DFT results

Compound	Space group	Case	experiment	Theory	Remark	Result
FrLuSe2	R-3m	-	-	PET-MAD-S 1.6+D3(BJ) (machine-learned potential)	-	G_VRH 21.40 GPa; Young's modulus (Voigt–Reuss–Hill average) 53.43 GPa; elastic stiffness constant C11 69.10 GPa; elastic stiffness constant C12 18.12 GPa; elastic stiffness constant C13 17.89 GPa; elastic stiffness constant C33 73.08 GPa
Au2In	Cmc2_1	-	-	DFT-PBEsol	-	a-axis lattice constant 4.372 angstrom; b lattice parameter 9.295 angstrom; unit cell dimension c 5.636 angstrom; density 14.75 g cm⁻³; mean nearest-neighbour distance 2.818 angstrom; smallest interatomic separation 2.809 angstrom
YScN2	Cmmm	substitutional C impurity at the N site (C_N) (site 4 of 4), 1 in 24	-	DFT (r2SCAN)	-	a-axis lattice constant 4.727 angstrom; b lattice parameter 14.10 angstrom; unit cell dimension c 4.732 angstrom; avg. dopant–NN distance (6 neighbors) 2.379 angstrom; relative change in volume per atom 0.470 %
MgCdSeTe	R3m	-	-	PET-MAD-S 1.6 (machine-learned potential)	-	V/N 30.8 Å³ per atom
ZnIn2Se4	P-42m	-	ZnIn2Se4 (defect chalcopyrite, I-4): band gap 1.82 eV (298 K)	B1WC	-	computed band-gap energy 1.78 eV
FePd9Ag2	P4/mmm	neutral antisite Fe on the Ag sublattice (Fe_Ag), 24-atom cell	-	DFT (r2SCAN)	-	mean density of states in a window of roughly ±0.4 eV centred on EF 0.808 states/eV per atom; spin polarisation in the vicinity of the Fermi level -32.87 %; net spin magnetic moment per cell 15.21 μB; largest atomic spin magnetic moment 3.611 μB
AgCuZn2	I-4m2	-	-	PET-MAD-S 1.6 (machine-learned potential)	without LO-TO splitting	top zone-centre optical mode 195 1/cm
Sr6TiO8	Fm-3m	Sc substituting for Sr, 1 in 12	-	DFT-PBEsol	doubtful	net spin magnetic moment per cell 0.215 μB; largest atomic spin magnetic moment 0.099 μB
Ca4AuSnN2 (010) surface	Amm2	8.7 Å film	-	HSEsol	-	mean density of states in a window of roughly ±0.2 eV centred on EF 0.314 states/eV per atom
CuClI (010) surface	P-1	11.7 Å film	-	DFT-PBEsol	-	computed band-gap energy 0.00 eV
Cs2NH5 (010) surface	Cm	6.6 Å film	-	DFT-PBEsol	-	conduction band minimum below the vacuum level 0.83 eV
hexagonal zinc metatitanate	-	substitutional vanadium impurity at the Zn site, 25% V	undoped ZnTiO3 (R-3): band gap 3.1 eV	hybrid DFT (HSE06)	-	computed largest eigenvalue gap in the neighborhood of the Fermi level 2.812 eV; computed gap between the highest occupied and lowest unoccupied levels 1.716 eV; net spin magnetic moment per cell 3 μB; largest atomic spin magnetic moment 2.306 μB
double perovskite MgLa2GeO6	-	-	-	B3LYP	-	computed largest eigenvalue gap in the neighborhood of the Fermi level 6.465 eV; computed gap between the highest occupied and lowest unoccupied levels 6.465 eV
WTiO4	Pmc2_1	substitutional N impurity at the O site (N_O) (next to 2 W), 1 in 16	-	DFT (r2SCAN)	-	substitutional energy 1.48 eV
Ruddlesden-Popper strontium orthostannate	I4/mmm	-	-	DFT (r2SCAN)	-	V/N 14.9 Å³ per atom
HfZr3Au2	P4mm	(110) surface, 6.9 Å film	-	r2SCAN+rVV10+SOC	-	mean density of states in a window of roughly ±0.2 eV centred on EF 1.390 states/eV per atom